Computed values

In experiments on MoO3 (Pnma), the formation enthalpy is -180 kcal/mol.
Task: estimate the r²SCAN result for MoO3 (Cmcm).
Answer: formation energy from the elements -2.02 eV per atom

Task: estimate the r²SCAN result for CoBaO2 (C2/c).
Answer: magnetization M 0.00 Bohr magnetons per atom